First-principles data

hexagonal lanthanum oxide, Ti incorporated on the La sublattice, charge 0, spin 1/2, about Cs symmetry, nucleus: Ti with 4 O at 1.91 to 2.03 Å, part of the defect and with the most spin by DD-PBE0 on HSE06 geometries (remark: transition-metal guests' couplings missed their lab check; the orbital term is left out, and may be large) → dipolar hyperfine constant T for ⁴⁷Ti (A∥ = a_iso + 2T) 17.2 MHz
α-cristobalite SiO2(101) surface with 4.9 single silanol groups per nm², band of the O-H stretch of hydrogen-bonded OH bonded to Si (the higher in wavenumber of 2 such; one mode per cell) at the reacting site after the step O-Hf(C5H5)(NMe2)2* → O-HfH(C5H5)(NMe2)* + MeN=CH2 (earlier: HfCp(NMe2)3 binds at O-H and loses NMe2 as HNMe2), 1.6 nm² cell by DFT-PBEsol (remark: the product may have lower forms) → d_avg of the bonds involved in the stretching mode 0.992 Å
Al2O3 on GaN(0001), O atom (bonded to 1 H at 0.99 Å and 2 Al at 1.86 to 1.87 Å; bonded to the added H; 1.3 Å into the amorphous Al2O3 from the interface at the N face (000-1) of GaN) at interstitial H (charge +1; 2.1 Å into the amorphous Al2O3 from the interface at the N face (000-1) of GaN) in a stack by HSE06 ΔSCF (remark: atoms' shifts narrowly missed their lab check; one small model of the interface; the glass has partly ordered; includes a wider rearrangement of the stack) → O 1s binding energy shift relative to the average inside the defect-free amorphous Al2O3 2.00 eV
Mn_6 on bare wz-ZnO(10-10), lowest form found, unreacted with the surface by r2SCAN+rVV10 (remark: this method missed its lab check; a larger cell may hold a lower, longer shape) → per-atom atomization energy of the supported cluster, to free atoms and the bare surface 2.61 eV
rutile germanium dioxide, Co incorporated on the Ge sublattice, net spin 2 μB at charge -1 and 3 μB at charge -2, in a metastable form at charge -1 by r2SCAN + one-dimensional multiphonon theory with HSE06 coupling (remark: a lower electronic state was found; other routes probably dominate; such values missed their lab check badly, and real capture can be far faster) → electron capture cross-section σn at 300 K via direct multiphonon emission, defect charge q = -1 before capture 1.1e-23 cm²
Mg diffusion along the coincidence interface of Cu(111) with N-terminated wurtzite AlN(000-1), matched at 13:9 surface cells, rotated by 13.9°, AlN strained by -2.2% and -2.2% by DFT (r2SCAN) (remark: this method missed its lab check; an idealized interface; the cell's two interfaces act on each other across the thin layer) → activation energy Q for diffusion parallel to [-101], incl. any defect formation 1.30 eV, activation energy Q for diffusion parallel to [1-21], incl. any defect formation 1.30 eV, minimum activation energy over directions, referenced to bulk diffusion -0.48 eV, activation energy in the easiest direction minus the bulk value, plus the segregation energy -2.39 eV
sapphire (alumina), Hf–Mg defect pair (Hf_Al–Mg_Al), charge +1, spin 1/2, about C1 symmetry, nucleus: Al with 6 O at 1.85 to 1.95 Å, 3.28 Å from the atom with the most spin by DD-PBE0 on HSE06 geometries (remark: the sign means little, as η is near 1) → ²⁷Al quadrupolar coupling constant 1.95 MHz
O_i near the SiO2/4H-SiC interface on the polar c-plane faces, 2.2 Å into the 4H-SiC from interface 2, the C face, (000-1), of 4H-SiC against SiO2, bonded to 3 Si at charge +2, bonded to 1 C + 2 Si at charge -2 by hybrid DFT (HSE06) (remark: one site in one model; involves a charge that breaks a bond of the interface's own; the defect moves or rebonds away from this site; its depth differs with its charge) → M_tot (spin) for charge state +1 1 μB, shortest bond distance from the O atom, to a neighbouring Si, charge state +1 1.715 Å, IAO charge of the O atom, charge state +1 -0.80 e, largest atomic Hirshfeld spin population, on C, charge state +1 0.43 μB
bismuth in place of an tantalum atom in amorphous TaB2, mean over sites by PBEsol on r2SCAN geometries (remark: not checked against measurements; a learned potential made the glass; some hops differ from the host atom's; sites were chosen for an easy hop of the host's atom) → binding energy to a neighboring Ta vacancy (positive = attractive) 0.75 eV
homogeneous gas-phase protolytic reaction between Ta(NH2)2Br3 and NH3 producing Ta(NH2)3Br2 and HBr by transition-state theory with Eckart tunneling on ωB97M-V//ωB97X-D3(BJ) (remark: this method missed its lab check on rates) → log₁₀[k∞(100 °C)/(cm³ molec⁻¹ s⁻¹)] -18.2, log₁₀[k∞(200 °C)/(cm³ molec⁻¹ s⁻¹)] -17.2, log₁₀[k∞(300 °C)/(cm³ molec⁻¹ s⁻¹)] -16.6, log₁₀[k∞(400 °C)/(cm³ molec⁻¹ s⁻¹)] -16.1
amorphous GaZnO_x (Ga/Zn = 1/5), O atom (bonded to 1 Ga and 2 Zn; 3.84 Å from the defect) at an O vacancy holding two H (charge +2; as one H on metal and a hydroxyl; the missing O was bonded to 2 Ga and 1 Zn; nearest metals Ga at 1.7 Å, Zn at 2.0 Å, Ga at 2.9 Å, Zn at 3.0 Å and Ga at 3.3 Å) by HSE06 on r2SCAN geometries (remark: such values missed their lab check; a learned potential made the glass) → ¹⁷O NMR quadrupolar coupling parameter C_Q 5.06 MHz
the gas-phase protolysis TaH2(CH3)Cl2 + H2 → TaH3Cl2 + CH4 by ωB97X-D3(BJ) → reaction entropy change ΔS at 298 K and a pressure of 1 bar 18.6 J/(mol K), ZPE correction to ΔH_rxn 15.7 kJ mol⁻¹